{"compound": "CdAl4Sb4S", "space_group": "R3m", "system": "interstitial H atom, in the growth that favours it most", "method": "r²SCAN+rVV10 with HSE06 band edges", "formation energy with the Fermi level at midgap [eV]": 1.57}
{"compound": "Mg3WN4", "space_group": "Pmn21", "system": "interstitial W, in the growth that favours it most", "method": "r²SCAN with HSE06 band edges", "formation energy with the Fermi level at midgap [eV]": 7.37}
{"compound": "La3YO6", "space_group": "R-3", "system": "F on O's site, site 18f at 0.03 0.21 0.41, in the growth that favours it most", "method": "r²SCAN with HSE06 band edges", "formation energy with the Fermi level at midgap [eV]": -1.26}
{"compound": "Tl3SbS3", "space_group": "R3m", "system": "N substituting for S, in the growth that favours it most", "method": "r²SCAN+rVV10 with HSE06 band edges", "remark": "further charges may be stable", "formation energy with the Fermi level at midgap [eV]": 3.25}
{"compound": "Li3Zn2SbO6", "space_group": "C2/m", "system": "Sb-site vacancy, in the growth that favours it most", "method": "r²SCAN with HSE06 band edges", "formation energy with the Fermi level at midgap [eV]": 5.31}
{"compound": "Sr2ZnN2", "space_group": "I4/mmm", "system": "antisite Sr on the Zn sublattice, in the growth that favours it most", "method": "r²SCAN with HSE06 band edges", "formation energy with the Fermi level at midgap [eV]": 2.29}
{"compound": "Mg4Sb2O9", "space_group": "P-3c1", "system": "N substituting for O, site 6f at 0.29 0 0.25, in the growth that favours it most", "method": "r²SCAN with HSE06 band edges", "formation energy with the Fermi level at midgap [eV]": 3.90}
{"compound": "YSeF", "space_group": "P21/m", "system": "Br on Se's site, site 2e at 0.16 0.25 0.99, in the growth that favours it most", "method": "r²SCAN with HSE06 band edges", "remark": "further charges may be stable", "formation energy with the Fermi level at midgap [eV]": -0.30}
{"compound": "Sb2TeSe2", "space_group": "R3m", "system": "antisite Te on the Se sublattice, site 3a at 0 0 0.83, in the growth that favours it most", "method": "r²SCAN+rVV10 with HSE06 band edges", "formation energy with the Fermi level at midgap [eV]": -0.04}
{"compound": "LiBeP", "space_group": "P4/nmm", "system": "native Be interstitial, in the growth that favours it most", "method": "r²SCAN with HSE06 band edges", "remark": "further charges may be stable", "formation energy with the Fermi level at midgap [eV]": 2.66}
{"compound": "Zn2Ge2AsP3", "space_group": "C2", "system": "Li substituting for Zn, in the growth that favours it most", "method": "r²SCAN with HSE06 band edges", "formation energy with the Fermi level at midgap [eV]": 0.32}
{"compound": "magnesium orthogermanate", "space_group": "Imma", "system": "Al substituting for Ge, in the growth that favours it most", "method": "r²SCAN with HSE06 band edges", "remark": "further charges may be stable", "formation energy with the Fermi level at midgap [eV]": 0.76}